Simulation summary

Rb2Al2As2O (P-1) | hybrid DFT (HSE06) | calculated electronic band gap: 2.60 eV
WMoS2Se2 (Pmc21), ultrathin sheet, 1-layer slab | vdW-DF3-opt2 | m_h* (harmonic average over directions): 0.513 m0
RbTeF6, (11-20) thin film, approximately 8 Å thick, indexed in the unit cell of the ordered structure | DFT-LDA | WF: 7.26 eV
Pd5CuSn2 (Pbam), neutral N interstitial, 32-atom cell, from the pure elements | PET-MAD-S 1.6 (machine-learned potential) | formation energy: 2.75 eV
RuCoNi (C2/m), (100) surface, 10.5 Å film | hybrid DFT (HSE06) (remark: doubtful: it includes the strain energy of another functional's geometry) | surface energy: 1.84 J/m²
Yb2Ni4As3P (Amm2) | hybrid DFT (HSE06) | heat of formation: -0.80 eV/atom
Hf3Ir2CuAl3(10-10) surface (P-62m), t_film = 6.2 Å | DFT (r2SCAN) | calculated electronic band gap: 0.00 eV
RbSmSe2 (R-3m), (11-20) surface, 4.3 Å film | DFT (PBEsol) | surface energy: 0.48 J/m²